Computed values

monoclinic KRbLaYTeS3 (space group Pm, #6) | DFT-HSE06 | bulk modulus K: 36 GPa
rhombohedral CdHg6Se7 (space group R3m, #160) | DFT-PBEsol | C44: 12.49 GPa | Poisson's ratio (Voigt–Reuss–Hill average): 0.372 | speed of sound (longitudinal, polycrystalline): 3.033 km/s | aggregate shear-wave velocity V_S: 1.370 km/s | Debye temperature (elastic): 150.1 K